Computed values

ErNbSi (space group P4/nmm)
functional: r²SCAN
remark: 4f moments left out
net magnetic moment: 0.22 μB/atom

Ag2B2Se3S (space group C2)
functional: HSE06
net magnetic moment: 0.00 μB/atom

HfZrSb (space group Pnma)
functional: r²SCAN
net magnetic moment: 0.00 μB/atom

V8MoTc2 (space group C2/m)
functional: r²SCAN
net magnetic moment: 0.00 μB/atom

enargite-type Cu3PS4
functional: r²SCAN
net magnetic moment: 0.00 μB/atom

CrTiTe4 (space group C2/m)
functional: r²SCAN
remark: the magnetic order is undecided
net magnetic moment: 0.44 μB/atom

ScMnGe2 (space group Pbam)
functional: r²SCAN
net magnetic moment: 0.00 μB/atom

LaRuSi (space group P4/nmm)
functional: r²SCAN
net magnetic moment: 0.00 μB/atom

Cd3SiO5 (space group P-43m)
functional: r²SCAN
net magnetic moment: 0.00 μB/atom

alpha-ZnSO4
functional: r²SCAN
net magnetic moment: 0.00 μB/atom

Na6(PO4)2·H2O (space group C2/c)
functional: r2SCAN+rVV10
net magnetic moment: 0.00 μB/atom

K2NaGaAs2 (space group Ibam)
functional: r²SCAN
net magnetic moment: 0.00 μB/atom